Simulation summary

compound & space group & system & functional & remark & surface energy [J/m²] \\
\hline
zirconium molybdenum silicide Zr2Mo3Si4 & P2_1/c & (0 1 0) slab, 10.1 Å thick layer & AM05 & doubtful: it includes the strain energy of another functional's geometry & 2.61 \\